{"compound": "Ca2SiCO6", "space_group": "R32", "method": "PBE", "ε(0)": 8.4}
{"compound": "L10 AgPd", "method": "PBE", "incompressibility [GPa]": 126}
{"compound": "B1 aluminum arsenide", "system": "(001) surface, 10.5 Å thin film", "method": "PBE", "work function φ [eV]": 4.76}
{"compound": "2H-silicon carbide", "space_group": "P63mc, No. 186", "system": "(11-20) surface, slab thickness 10.8 Å, H-passivated", "method": "PBE", "conduction band minimum below the vacuum level [eV]": 2.27}
{"compound": "InGa2P3", "space_group": "P3m1", "method": "PBEsol", "lattice parameter a [Å]": 3.947, "c [Å]": 9.700}
{"compound": "ScIn2AlN4", "space_group": "Pmm2, No. 25", "method": "SevenNet-0 (machine-learned potential)", "average volume per atom [Å3/atom]": 11.7}
{"compound": "Sc3InN4", "space_group": "C2/m", "system": "(010) surface, 8.1 Å film", "method": "PBE", "conduction band minimum below the vacuum level [eV]": 3.37}
{"compound": "hawleyite (cadmium sulfide)", "method": "PBEsol", "highest zone-center phonon frequency of the computed cell [1/cm]": 285.7}
{"compound": "Li2AgCd", "space_group": "F-43m", "system": "(110) surface, 4.6 Å film", "method": "PBEsol", "E_surf [J m⁻²]": 0.77}
{"compound": "Pb2ZrTiO6", "space_group": "I4mm", "system": "F substituting for O (site 2 of 3), 1 in 18", "method": "PBEsol", "ΔE_sub [eV]": -0.02}
{"compound": "Ta2Se", "space_group": "P4/nmm", "system": "neutral B interstitial, 24-atom cell, Ta-rich", "method": "PET-OMat-S (machine-learned potential)", "remark": "doubtful: it includes the strain energy of another functional's geometry", "formation energy E_f [eV]": 1.00}
{"compound": "In3AsSb2", "space_group": "I-4m2", "system": "neutral Sb interstitial, 30-atom cell", "method": "PBEsol", "largest displacement of a host atom [Å]": 1.513}